{"compound": "IrRh3", "space_group": "Pmmm", "method": "optPBE-vdW", "density of states within about 0.4 eV of the Fermi level [states/eV per atom]": 1.258}
{"compound": "L12 CrPt3", "system": "Ga-on-Pt substitution, 1 in 24", "method": "DFT (PBEsol)", "density of states within about 0.4 eV of the Fermi level [states/eV per atom]": 0.957, "spin polarisation near the Fermi level [%]": 66.95, "net spin moment of the cell [μB]": 22.41, "largest spin moment on one atom [μB]": 2.837}
{"compound": "TiBi2", "space_group": "Fddd, no. 70", "method": "mTASK", "density of states within about 0.4 eV of the Fermi level [states/eV per atom]": 0.445}
{"compound": "HfPtGa6", "space_group": "R-3m, no. 166", "system": "neutral Pt vacancy, 32-atom cell", "method": "DFT (PBEsol)", "density of states within about 0.4 eV of the Fermi level [states/eV per atom]": 0.344}
{"compound": "PdIn", "space_group": "Pm-3m", "system": "Y substituting for Pd, 1 in 16", "method": "DFT (r2SCAN)", "density of states within about 0.4 eV of the Fermi level [states/eV per atom]": 0.396}
{"compound": "Y3PtPd2Sn3", "space_group": "P31m", "system": "neutral Pd-on-Y antisite, 27-atom cell", "method": "vdW-DF2", "density of states within about 0.4 eV of the Fermi level [states/eV per atom]": 0.507}
{"compound": "FeGa", "space_group": "R-3m, no. 166", "system": "Os-on-Fe substitution (site 2 of 3), 1 in 13", "method": "DFT (PBEsol)", "density of states within about 0.4 eV of the Fermi level [states/eV per atom]": 0.741, "spin polarisation near the Fermi level [%]": -30.12, "net spin moment of the cell [μB]": 21.26, "largest spin moment on one atom [μB]": 2.092}
{"compound": "RhPt3Al4", "space_group": "R3", "system": "Pd substituting for Pt, 1 in 12", "method": "hybrid DFT (HSE06)", "density of states within about 0.4 eV of the Fermi level [states/eV per atom]": 0.360}
{"compound": "rhombohedral LaNiO3", "method": "DFT (r2SCAN)", "density of states within about 0.4 eV of the Fermi level [states/eV per atom]": 0.276}
{"compound": "HfIrCoIn", "space_group": "F-43m", "system": "Fe substituting for Co, 1 in 8", "method": "DFT (PBEsol)", "density of states within about 0.4 eV of the Fermi level [states/eV per atom]": 0.462, "spin polarisation near the Fermi level [%]": 29.18, "net spin moment of the cell [μB]": 7.104, "largest spin moment on one atom [μB]": 1.032}
{"compound": "Co3N", "space_group": "P6322", "method": "DFT (r2SCAN)", "density of states within about 0.4 eV of the Fermi level [states/eV per atom]": 0.995, "spin polarisation near the Fermi level [%]": -66.57, "largest spin moment on one atom [μB]": 1.308}
{"compound": "Fe10O11", "space_group": "P-1", "system": "Co substituting for Fe (site 3 of 5), 1 in 20", "method": "hybrid DFT (HSE06)", "remark": "not the ground state", "density of states within about 0.4 eV of the Fermi level [states/eV per atom]": 0.029, "spin polarisation near the Fermi level [%]": -100, "net spin moment of the cell [μB]": 83, "largest spin moment on one atom [μB]": 4.069}